Computed values

| Formula | Case | Functional | Remark | Base-10 logarithm of the uptake rate on Ru(0001) relative to SiO$_2$ at 150 °C | Base-10 logarithm of the uptake rate on Ru(0001) relative to SiO$_2$ at 250 °C | Base-10 logarithm of the uptake rate on Ru(0001) relative to SiO$_2$ at 350 °C |
|---|---|---|---|---|---|---|
| bare Ru(0001) vs. a-SiO$_2$ (4.1 OH/nm²) | initial uptake of pentakis(dimethylamido)tantalum after the inhibitor bis(dimethylamino)dimethylsilane (100 Pa; a layer with a one-molecule gap in each cell wherever it stays), p$_{precursor}$ = 10 Pa | transition-state theory on r2SCAN+rVV10 (no better than guessing on published processes) | this method missed its lab check on sticking probabilities; first steps on ideal surfaces, not a film's selectivity; one patch of a glass that a learned potential made; the slab has a lower form; this approach missed its lab check on selectivity; uptake on Ru(0001) may be too high; uptake on SiO2 may be too high | 1.2 | 0.4 | -0.4 |